rev-vdW-DF2 predicts that CH3C(O)CHC(CH2)O on the (111) surface of copper has a minimum adsorbate–surface C–Cu distance of 2.15 Å, a minimum adsorbate–surface O–Cu distance of 2.04 Å, a longest intra-adsorbate C-C bond length of 1.51 Å and a maximum C–O bond distance in the adsorbate of 1.33 Å.